We ran PBEsol on a single Sb adatom at a close-packed step on vicinal Mo(110) (remark: the same calculation in r2SCAN+rVV10 missed its lab check on barriers) and found that its hopping barrier on the upper terrace is 0.601 eV, its hopping barrier along the step's foot is 0.489 eV, its barrier for descending the step by a hop, from its upper edge is 0.902 eV, its Ehrlich-Schwoebel barrier by a hop (descent saddle less terrace saddle) is 0.547 eV, its barrier for descending the step by exchange, from its upper edge is 0.999 eV and its Ehrlich-Schwoebel barrier by exchange (descent saddle less terrace saddle) is 0.644 eV.
We ran r2SCAN on an O atom (bonded to 1 In, 1 Ga and 1 Zn; 3.36 Å from the defect) at an O vacancy (charge 0; the missing O was bonded to 2 In, 1 Ga and 1 Zn; nearest metals Ga at 1.8 Å, In at 2.1 Å, In at 2.1 Å, Zn at 2.5 Å and Ga at 3.5 Å) in In-Ga-Zn oxide (amorphous, 5:1:3 metal atomic ratio) (remark: such values missed their lab check; a learned potential made the glass) and found that its quadrupole coupling C_Q of ¹⁷O is 5.10 MHz and its field-gradient asymmetry η is 0.70.
We ran r2SCAN-D4//ωB97X-D3(BJ) on the gas-phase atomization of PbH to Pb + H (remark: not checked against measurements; an atom's spin-orbit lowering may be too small) and found that its bond dissociation energy at 0 K is 1.95 eV.
When bis(ethylcyclopentadienyl)ruthenium adsorbed on a full inhibitor layer of iodoethane (bound by EtI → C2H5* + I*; 2.7 per nm²), less one molecule per cell, on bare Cu(111) slab (1.48 nm² surface unit cell) is calculated with transition-state theory on r2SCAN+rVV10 (remark: not checked against measurements; with estimated vibrations), the Arrhenius activation energy of molecular desorption (250 °C) is 1.00 eV, the log10 of the prefactor of molecular desorption in s⁻¹ (250 °C) is 18.2, the log10 of the rate constant of molecular desorption in s⁻¹ (150 °C) is 6.2, the log10 of the rate constant of molecular desorption in s⁻¹ (250 °C) is 8.6 and the log10 of the rate constant of molecular desorption in s⁻¹ (350 °C) is 10.1.
When an O vacancy with 2 N in place of 2 O beside it near the interface of amorphous Al2O3 on amorphous InGaZnO4 (5.1 Å into the amorphous Al2O3 from interface 1) is calculated with r2SCAN (remark: one site in one model; one charge is only metastable; the glass itself may hold the carrier; includes a wider rearrangement of the stack; the same calculation in HSE06 missed its lab check), the transition level above valence band of amorphous InGaZnO4 (+4/+3) is -0.36 eV.
When the gas-phase dissociative ionization e⁻ + RhCp(SMe2) → RhCp⁺ + Me2S + 2 e⁻ is calculated with ωB97M-V//ωB97X-D3(BJ) (remark: not checked against measurements; a ground state's spin is unsure), the thermochemical threshold energy at 0 K is 7.78 eV.
We ran r2SCAN+rVV10 on tetragonal (P42/nmc) HfO2 with Sc on 12.5% of the cation sites and F on 6.25% of the anion sites (stress-free, one quasi-random Hf28Sc4O60F4 cell) (remark: this method missed its lab check; the tetragonal cell is distorted, and is tetragonal only on average) and found that its mean static permittivity (at fixed strain) is 25.7, its lowest principal static permittivity (at fixed strain) is 18.8, its middle principal static permittivity (at fixed strain) is 27.5 and its highest principal static permittivity (at fixed strain) is 30.9.
When polar orthorhombic Hf₀.₅Zr₀.₅O₂ (space group 29) with cation-site Gd at 6.25% and compensating O vacancies on 1.56% of the O sublattice (biaxially strained (+1%) (111) film, one Hf₁₅Zr₁₅Gd₂O₆₃ special quasi-random supercell, monodomain state, direction 1 the long axis and direction 3 the polar axis, with P measured from fluorite) is calculated with r2SCAN (remark: not checked against measurements), the elastic constant C11 is 315 GPa, the elastic constant C22 is 371 GPa, the elastic constant C33 is 370 GPa, the elastic constant C23 is 117 GPa, the elastic constant C13 is 91 GPa and the elastic constant C12 is 118 GPa.
When the rutile TiO₂ (101)[010] symmetric tilt grain boundary is calculated with PBEsol (remark: from thin grains and few k-points, so it can be tenths of an eV off; may depend on the cell's size; a lower structure may exist), the highest occupied level relative to the bulk valence band maximum is -0.06 eV and the lowest empty level relative to the bulk conduction band minimum is 0.07 eV.
We ran PBE0-D3(BJ)//ωB97X-D3(BJ) on gaseous SnBr2I (name: dibromoiodotin) (remark: not checked against measurements) and found that its vertical ionization energy is 8.71 eV, its adiabatic ionization energy is 8.06 eV and its adiabatic electron affinity is 3.87 eV.
When the reaction RuO(EtCp)* → Ru(EtCp)* + O* on Ru(0001) is calculated with RPBE//rev-vdW-DF2 (remark: this method puts whole depositions too far uphill), the reaction energy (each species adsorbed separately) is -0.66 eV.
We ran HSE06 on r2SCAN geometries on an O atom (bonded to 3 In and 1 Ga; 3.16 Å from the defect) at interstitial H (charge +1; as a hydroxyl; nearest metals Ga at 2.5 Å, Ga at 2.6 Å, In at 2.6 Å, Ga at 2.9 Å and Zn at 3.1 Å) in glassy InGaZnO₄ (remark: such values missed their lab check; a learned potential made the glass) and found that its quadrupole coupling C_Q of ¹⁷O is 3.76 MHz.
When an isolated 1.03 nm thick (110) slab of AlPt (P2₁3, cubic) (18-atomic-layer slab, Al-terminated on both sides, unrelaxed spacing of 0.65 Å to the subsurface Al/Pt layer, T = 300 K, transport along [11̄0]) is calculated with r2SCAN (remark: not checked against measurements), the ballistic conductance per width (Fermi level shifted by -0.2 eV) is 5.97 G₀/nm, the ballistic conductance per width (Fermi level shifted by -0.1 eV) is 5.67 G₀/nm, the ballistic conductance per width (Fermi level shifted by +0.1 eV) is 5.04 G₀/nm and the ballistic conductance per width (Fermi level shifted by +0.2 eV) is 4.84 G₀/nm.
When the polar Pca2₁ phase of HfO₂ with 6.25 cat.% Si ((111)-oriented film at -2% biaxial strain, single Hf₃₀Si₂O₆₄ special quasirandom structure) is calculated with r2SCAN+rVV10 (remark: not checked against measurements), the mean static permittivity (at fixed strain) is 22.8, the static permittivity normal to the film (at fixed strain) is 24.6, the mean optical permittivity is 4.65, the static permittivity along the long axis a (at fixed strain) is 17.9, the static permittivity along b (at fixed strain) is 23.7 and the static permittivity along the polar axis c (at fixed strain) is 27.0.
When a C atom (in C4H8O; bonded to H, O and C, and to O of the surface) of reacted butanal (inserted into a surface Si-O bond) on dried amorphous SiO2, with strained, exposed Si and 1.4 free OH per nm² (coverage 0.69 per nm²) is calculated with r2SCAN+rVV10 (remark: one small patch, and a learned potential made the glass; the surface is metastable, as it has a lower form; other products may be lower), the bond length C-H is 1.10 Å, the bond length C-O is 1.43 Å, the bond length C-C is 1.51 Å, the bond length C-O (to the surface) is 1.41 Å and the height above the adsorbate-free surface's top heavy atom is -0.5 Å.
We ran scalar-relativistic PBE0 on an isolated Li⁰–Re⁰ atom pair (state: lowest found, energy reference: free atoms) (remark: not checked against measurements; lacks spin-orbit coupling, which matters here) and found that its interaction energy (2.2 Å apart) is -0.388 eV.
We ran a collision-limit estimate on ωB97M-V//PBE0-D3(BJ) on the gas-phase reaction Zn(CF3)2 → Zn(CF3) + CF3 (remark: not checked against measurements) and found that its log10 of an upper bound on the high-pressure rate constant in s⁻¹ (200 °C) is -13.9, its log10 of an upper bound on the high-pressure rate constant in s⁻¹ (300 °C) is -8.1 and its log10 of an upper bound on the high-pressure rate constant in s⁻¹ (400 °C) is -4.1.
We ran harmonic transition-state theory on rev-vdW-DF2 on CHOH* → COH* + H* on N/Ti-terminated TiN(100) (remark: this method missed its lab check on barriers) and found that its log10 of the forward rate constant in s⁻¹ (200 °C) is 1.6, its log10 of the forward rate constant in s⁻¹ (300 °C) is 3.7, its log10 of the forward rate constant in s⁻¹ (400 °C) is 5.2 and its log10 of the backward rate constant in s⁻¹ (300 °C, per site at unit coverages) is 11.0.
We ran r2SCAN+rVV10 on a t-HfO₂ (101) slab in vacuum (P42/nmc, 5 cation layers) (Miller indices referred to a 3.6 × 3.6 × 5.2 Å cell, 4 H₂O adsorbed per 45 Å² surface cell on each side) (remark: this method missed its lab check; it may have no barrier to the lower form; only metastable) and found that its surface energy (mean of both faces, relative to the crystal and free H2O at 0 K) is -0.31 J/m2 and its energy change from the bare film (per H2O taken up, negative if favorable) is -1.304 eV.
When Nb3Al2C (P4132) (r2SCAN structure) is calculated with PBEsol + Boltzmann transport with a constant mean free path (remark: the same calculation in r2SCAN missed its lab check), the ordinary weak-field Hall coefficient at 295 K (negative if electron-like) is -14.4 ×10⁻¹⁰ m³/C.
We ran harmonic transition-state theory on RPBE//rev-vdW-DF2 on *CH₃CH₂O → *CH₃CHO + *H over Co(0001) and found that its log10 of the forward rate constant in s⁻¹ (200 °C) is 3.4, its log10 of the forward rate constant in s⁻¹ (300 °C) is 5.0, its log10 of the forward rate constant in s⁻¹ (400 °C) is 6.2 and its log10 of the backward rate constant in s⁻¹ (300 °C, per site at unit coverages) is 8.7.
When a Si dangling bond (backed by three O) with added H near the interface of nitrided SiO2 on Si(001) (5.9 Å into the amorphous SiO2 from interface 1) is calculated with HSE06 (remark: one site in one model; a lower structure may be missing; this method missed its lab check), the passivation reaction energy (negative if exothermic) exchanging atoms with H2 molecules (Fermi level at mid-gap of Si) is -1.84 eV.
We ran r2SCAN+rVV10 on one CO molecule in carbon-doped oxide (SiCOH) with one CH3 for every three Si (amorphous Si₃₀C₁₀O₅₅H₃₀ model) (bottleneck of one cell, d(center–nearest atom) = 1.69 Å in the unperturbed host, guest–host d_min = 2.41 Å for O···H) (remark: not checked against measurements; the glass is a bond-switching model) and found that its barrier to permeation (highest point of the easiest path through the glass, relative to the free gas) is 0.37 eV and its zero-point correction to the barrier to permeation is 0.04 eV.
When CH₃NCH* on Si/Ti-terminated Ti₅Si₃(0001) is calculated with RPBE//rev-vdW-DF2 (remark: the same calculation in rev-vdW-DF2 missed its lab check; its magnetic state may differ from rev-vdW-DF2's; the program warned about an electronic state), the formation energy (against CH4(g), NH3(g) and H2(g)) is 1.47 eV.